Calculated properties

CaTeO$_4$ (No. 14); r2SCAN; 44 component of the elastic stiffness tensor in Voigt notation 122 GPa; 55 component of the elastic stiffness tensor in Voigt notation 61.3 GPa; 66 component of the elastic stiffness tensor in Voigt notation 115 GPa; 15 component of the elastic stiffness tensor in Voigt notation 51.8 GPa; 25 component of the elastic stiffness tensor in Voigt notation -12.9 GPa; 35 component of the elastic stiffness tensor in Voigt notation 22.8 GPa